Computed values

N12 gives ordered Zn0.25Cd0.25Hg0.5Se0.25Te0.75 [Pmm2] a formation enthalpy of -0.27 eV atom⁻¹.
OFR2 predicts that AgVTi2 [P4_2/mmc] has a formation enthalpy of 0.10 eV atom⁻¹.
LDA predicts that Mg3CuNi2 [P-3m1] has a formation enthalpy of -0.11 eV atom⁻¹.
PET-OMAD-S (machine-learned potential) predicts that In2AlP2As [I-4m2] has a formation enthalpy of -0.30 eV atom⁻¹.
r2SCAN gives ordered ZnZr0.5Ti0.5N2 [P2/m] a formation enthalpy of -0.96 eV atom⁻¹.
r²SCAN+D3(BJ)-ATM gives TlRb5C2O6F2 [Pm] (remark: doubtful: it includes the strain energy of another functional's geometry) a formation enthalpy of -2.04 eV atom⁻¹.
PBEsol predicts that PbCo2Sc [Fm-3m] has a formation enthalpy of -0.14 eV atom⁻¹.
HSE06 gives Ru3Zr2GeSi3 [Amm2] (remark: doubtful: it includes the strain energy of another functional's geometry) a formation enthalpy of -0.68 eV atom⁻¹.
HSE06 predicts that ZnPd2MgLa [I-4m2] (remark: doubtful: it includes the strain energy of another functional's geometry) has a formation enthalpy of -0.78 eV atom⁻¹.
RPA@PBEsol predicts that VZrCN [R3m] (remark: doubtful: it includes the strain energy of another functional's geometry) has a formation enthalpy of -1.03 eV atom⁻¹.
PET-MAD-S 1.6 (machine-learned potential) predicts that NaAlS2 [I-4m2] has a formation enthalpy of -1.38 eV atom⁻¹.
optB88-vdW gives WTiVSi6 [P2] (remark: doubtful: it includes the strain energy of another functional's geometry) a formation enthalpy of -0.31 eV atom⁻¹.
optPBE-vdW gives CaAu2Te2 [P-3m1] a formation enthalpy of -0.63 eV atom⁻¹.
HSE06 gives GaAgSc [P-6m2] a formation enthalpy of -0.48 eV atom⁻¹.
BEEF-vdW predicts that NbTa3Si2 [Fmm2] has a formation enthalpy of -0.57 eV atom⁻¹.
vdW-DF-C09 predicts that In4B3Sb3As4 [R3m] (remark: doubtful: it includes the strain energy of another functional's geometry) has a formation enthalpy of 0.29 eV atom⁻¹.
PBEsol gives GaZnCd4 [P4/mmm] a formation enthalpy of 0.06 eV atom⁻¹.
r²SCAN+D3(BJ)-ATM predicts that Zn6ZrSc [P-6m2] has a formation enthalpy of -0.33 eV atom⁻¹.
LDA gives InBSb2 [R3m] (remark: doubtful: it includes the strain energy of another functional's geometry) a formation enthalpy of 0.37 eV atom⁻¹.
PBEsol gives GaLi3Ca2 [Cm] a formation enthalpy of -0.15 eV atom⁻¹.
rMS-RPBEl predicts that SnMgCa [P6_3mc] (remark: doubtful: it includes the strain energy of another functional's geometry) has a formation enthalpy of -0.50 eV atom⁻¹.
revTPSS gives half-Heusler BiFeNb a formation enthalpy of 0.06 eV atom⁻¹.
PBEsol gives AlPt2Ta [P4/mmm] a formation enthalpy of -0.81 eV atom⁻¹.
BLYP gives MnZrF6 [R-3] (remark: doubtful: it includes the strain energy of another functional's geometry) a formation enthalpy of -3.43 eV atom⁻¹.